Simulation summary

We ran HSE06 on a neutral As monovacancy (V_As) in ThCdNAs [R-3m] (32-atom supercell, referenced to the pure elements) (remark: doubtful: it includes the strain energy of another functional's geometry) and found that its defect formation enthalpy ΔHf is 1.94 eV.

When orthorhombic copper germanide (0 0 1) (9.0 Å thick film) is calculated with SevenNet-0 (machine-learned potential), the surface energy σ is 0.78 J/m^2.

When Cu substituting for Mg in ilmenite-type MgGeO3 [R-3] (1 in 8) is calculated with r2SCAN, the a is 4.943 angstrom, the unit-cell edge length c is 13.76 angstrom, the average bond length at the dopant site (6 nearest neighbors) is 2.115 angstrom and the lattice volume change on a per-atom basis is 0.110 %.

When CaCu2O3 [Pmmn] is calculated with HSE06, the density of electronic states g(E) within roughly 0.4 eV on either side of the Fermi level is 0.183 states/eV per atom.

When Te substituting for P (Te_P) (site 1 of 3) in Ga4Al3P3Sb4 [Cm] (1/9 substitution) is calculated with r2SCAN, the computed HOMO-LUMO gap is 0.000 eV.

We ran r2SCAN on a neutral I monovacancy (V_I) (site 1 of 2) in KBa2TlI6 [R3] (30-site supercell) and found that its computed largest energy gap near the Fermi level is 2.762 eV and its computed HOMO-LUMO gap is 0.924 eV.

When Bi substituting for Se (Bi_Se) (site 1 of 2) in Cu3PSSe3 [Cm] (1/12 substitution) is calculated with TM, the computed HOMO-LUMO gap is 0.000 eV.

We ran HSE06 on Mg4Zr4ZnCd [Cmmm] and found that its heat of formation is -0.04 eV per atom.